{"compound": "TiWSi4", "space_group": "F222, orthorhombic", "system": "neutral Si-site vacancy (next to 9 Si, 3 Ti and 2 W), periodic cell with 36 atoms", "method": "GGA-PBEsol", "mean outward shift of the defect site's first shell of neighbours [Å]": -0.044, "largest shift of a host atom [Å]": 0.169}